| formula | functional | result |
|---|---|---|
| Ga substituting for Si in plane 3 (site 1, 4 Si neighbors) at the a-Ni₀.₅₀Si₀.₅₀/Si interface, sample 3 | HSE06 + spin-orbit coupling | segregation energy from the bulk -0.106 eV; shift of the electron barrier 0.355 eV |
| Sn substituting for Si in plane 3 (site 1, 4 Si neighbors) at the a-Ti₀.₅₀Si₀.₅₀/Si interface, sample 3 | r2SCAN meta-GGA | volume added by the dopant 9.51 Å³; energy left once the dopant is taken out 0.0015 eV; volume change left once the dopant is taken out, in size 0.055 Å³ |
| B migration along Si²⁺-N-Ge (N substituting for O and Ge for Si⁴⁺) at the Si(001)/SiO₂ interface under +7.5% strain (model B, across site 26, Si-O-Si angle 153°) | HSE06 hybrid DFT | energy change in the hop -0.311 eV; migration barrier 2.21 eV |
| oxygen adsorbed on +2%-strained Pt(111) after dosing 300 L O₂ at 600 K | kinetic Monte Carlo on BEEF-vdW (VASP) | oxygen coverage 0.14 ML |
| Σ7(123) grain boundary in Mo with C at interstitial site 1 | LDA (VASP, on a learned potential's structure) | segregation energy per defect -1.94 eV; boundary energy 0.377 J/m² |
| Se_Si defect at film site 10 of Si/a-Ti₀.₅₀Si₀.₅₀ interface sample 8 (coordination environment: 7 Ti, 2 Si) | a tunnelling model on r²SCAN (VASP, relaxed) | log10 of the contact resistivity in Ω cm² -9.19 |
| (101̄5) GB in Ru with S inserted in interstice 1 | PET-MAD (a learned potential, grain ang: 18, relaxed ang: 14) | segregation energy per defect -1.29 eV; boundary energy 1.03 J/m²; excess volume 0.461 Å |
| sample 3 of silicon contacted by amorphous Hf₀.₅₀Si₀.₅₀ with the Si atom at site 3 of plane 2 (adjacent to 2 Hf and 4 Si) replaced by In | PET-MAD (a learned potential, unrelaxed) | segregation energy from the bulk -0.631 eV |
| W Σ7(123) GB + O_W (roomy site) | PET-MAD (a learned potential) | segregation energy per defect -3.76 eV; excess volume 0.570 Å |
| In for Si in plane 2 (site 2, with 1 Ti and 4 Si as neighbours) at a contact of amorphous Ti0.50Si0.50 on Si, sample 23 | a tunnelling model on r²SCAN (VASP, relaxed, spin orbit: False) | log10 of the contact resistivity in Ω cm² -8.91 |
| Cu Σ9(221) grain boundary co-doped with C (interstitial sites 1 and 3 + open substitutional site) and S (compressed substitutional site) | r2SCAN meta-GGA | segregation energy per defect -0.879 eV; boundary energy -2.07 J/m²; excess volume 2.27 Å; specific resistance 2.147 fΩ m² |
| Mo Σ5(310) GB + V_Mo (tight site, ×3 cell) | LDA (SIESTA, unrelaxed, basis: double-ζ polarised, transmission mesh ang: 130) | specific resistance 0.8269 fΩ m² |
| H hopping along Ge(for Si³⁺)-Si³⁺-S(for O) at a Si(110)/SiO2 interface, model H (entry 10: Si-Si 2.32 Å, Si-O-Si 122°) at +3.0% strain | PET-MAD (a learned potential) | energy change in the hop -0.513 eV; migration barrier 0.851 eV |
| O₂ on 1 ML Rh/Ir(111) with 3/8 ML coadsorbed oxygen (distant from the pair) | HSE06 (VASP) | O2 dissociation barrier 0.00 eV; O2 dissociative adsorption energy -2.31 eV; work function before O2 arrives 6.37 eV |
| Pb migration along O-Si⁴⁺-O at the Si(110)/SiO₂ interface under +4.0% strain (model A, around site 8, Si-O-Si angles 129° and 153°) | HSE06 hybrid DFT | formation energy relative to the atom in crystalline Si 2.13 eV; energy change in the hop -0.756 eV |
| sample 2 of silicon contacted by amorphous Ti₀.₆₂Si₀.₃₈ with the Si atom at site 3 of plane 1 (adjacent to 4 Ti and 3 Si) replaced by Sb | r2SCAN meta-GGA | volume added by the dopant 8.04 Å³; energy left once the dopant is taken out 0.00040 eV; volume change left once the dopant is taken out, in size 0.067 Å³ |
| Cu Σ11(332) grain boundary with S at interstitial site 1 | PET-MAD (a learned potential) | segregation energy per defect 0.146 eV; boundary energy 0.847 J/m²; excess volume 0.657 Å |
| elementary O diffusion step along Si⁰→Si²⁺→SiH₂ (SiH₂-for-O substitution) at a thick interface of SiO₂ with (001)-oriented silicon (model F, entry 52, 2.33 Å Si–Si bond, 155° Si–O–Si angle) under an applied strain of +1.3% | HSE06 hybrid DFT | energy change in the hop -0.383 eV; migration barrier 1.55 eV |
| the insertion of GaH into H3Si-OCH3 | CCSD(T) at the basis limit | insertion barrier 49.60 kJ/mol; reaction energy -54.90 kJ/mol |
| interfacial Si diffusion step in Si(110)/SiO₂ (model D, path Si³⁺-O-Si⁴⁺, across #28, Si-O-Si = 158°) | PET-MAD (a learned potential) | formation energy relative to the atom in crystalline Si 3.93 eV; energy change in the hop 0.161 eV |
| S-doped Ir Σ11(113) grain boundary with one loose-site substitution per 2-fold cell | LDA (SIESTA, on a learned potential's structure, single-ζ) | specific resistance 0.634 fΩ m² |
| As hopping along Ge(for Si³⁺)-O-Si³⁺ at a Si(111)/SiO2 interface, model A (across 15: Si-O-Si 138°) at +0.4% strain | PET-MAD (a learned potential) | formation energy relative to the atom in crystalline Si 3.14 eV; energy change in the hop 0.593 eV |
| Bi migration along Si³⁺–O–Si⁴⁺ in model C of the Si(110)/SiO₂ interface (across site 5, Si–O–Si bond angle 132°) | PET-MAD (a learned potential) | energy change in the hop 0.372 eV; migration barrier 0.718 eV |
| Σ13(510) boundary in molybdenum decorated with sulfur at interstitial void 1 | r2SCAN meta-GGA | segregation energy per defect -3.07 eV; boundary energy 0.0132 J/m²; excess volume 0.561 Å; specific resistance 0.9751 fΩ m² |